First-principles data

Q: What does r2SCAN meta-GGA give for ScNbRh2Bi2 in Pmn21?
A: The bulk elastic modulus is 129 GPa.

Q: What does r2SCAN meta-GGA give for FeIr5Al6 in Cmmm?
A: The bulk elastic modulus is 244 GPa.

Q: What does r2SCAN meta-GGA give for KScH2As2O8 in C2/c?
A: The bulk elastic modulus is 48 GPa.

Task: estimate the r2SCAN+rVV10 result for Sc4SnTe3 in I4/mmm.
Answer: bulk elastic modulus 68 GPa

Task: estimate the r2SCAN+rVV10 result for Bi2SnSe4 in Cmcm.
Answer: bulk elastic modulus 43 GPa

Q: What does r2SCAN+rVV10 give for InHf4Te8 in R-3m?
A: The bulk elastic modulus is 21 GPa.

Task: estimate the r2SCAN meta-GGA result for ZrRuGe in Ima2.
Answer: bulk elastic modulus 193 GPa

Task: estimate the r2SCAN meta-GGA result for SmPd2Ga2 in I4/mmm.
Answer: bulk elastic modulus 107 GPa